Formula	Space group	Theory	Result
Cu$_{3}$NiY	Cmcm	r2SCAN	volume-specific absorption cross-section σ$_{abs}$/V of a small sphere in H₂O (400–700 nm) 20 μm²/μm³; volume-specific absorption cross-section σ$_{abs}$/V of a small sphere in H₂O (700–1350 nm) 5.7 μm²/μm³
FeMnSe$_{4}$	C2/m	HSE06	theoretical band gap 0.00 eV
barium tungstate (BaWO$_{4}$)	Cmcm	r2SCAN	Ba 5p orbital occupancy per atom 5.9; centroid of the occupied Ba 5p PDOS (E$_{VBM}$ = 0) -10.26 eV; W 5d orbital occupancy per atom 3.1; centroid of the occupied W 5d PDOS (E$_{VBM}$ = 0) -4.14 eV; O 2p orbital occupancy per atom 5.0; centroid of the occupied O 2p PDOS (E$_{VBM}$ = 0) -2.28 eV
PdNi$_{2}$Te$_{6}$	P$\bar{3}$1m	r²SCAN+rVV10	reflectance (λ = 450 nm) 63 %; reflectance (λ = 550 nm) 71 %; reflectance (λ = 633 nm) 70 %; reflectance (λ = 650 nm) 70 %